Computed values

indium gallium aluminum antimonide InGaAl4Sb6 (P3m1) / PBE+D3(BJ) / hole eff. mass (directional harmonic avg.) 0.150 m₀
Ge3Si7 (Imm2), -1.6% (001) biaxial strain / PBEsol (remark: doubtful: the gap is so narrow that the bands may be inverted) / hole eff. mass (directional harmonic avg.) 0.177 m₀